First-principles data

Calculations on interstitial Mg in Ba2Fe6O11 (Pnnm) with r2SCAN yield a M<sub>tot</sub>(host cell + one Mg atom) − M<sub>tot</sub>(host cell) of 1.86 Bohr magnetons.
Calculations on interstitial Mg in NdNi6Ge4 (P-6m2) with r2SCAN (remark: 4f moments left out) yield a M<sub>tot</sub>(host cell + one Mg atom) − M<sub>tot</sub>(host cell) of 0.00 Bohr magnetons.